| Crystal | Space group | Method | DOS near E_F (about ±0.4 eV) [states/eV per atom] |
|---|---|---|---|
| Ga4Ir4Fe4Ti2ZrHf | I-42m, No. 121 | vdW-DF-cx | 0.362 |